Calculated properties

Within rev-vdW-DF2, MoO<sub>2</sub>Br(ads) on Si-terminated MoSi<sub>2</sub>(112), tetragonal phase (remark: the surface itself rearranges) is found to have a shortest bond from adsorbate Mo to surface Si of 2.56 Å, a shortest bond from adsorbate Mo to surface Mo of 3.28 Å, a shortest bond from adsorbate O to surface Si of 1.68 Å, a Mo-Br bond length within the adsorbate of 2.53 Å and a Mo-O bond length within the adsorbate of 1.94 Å.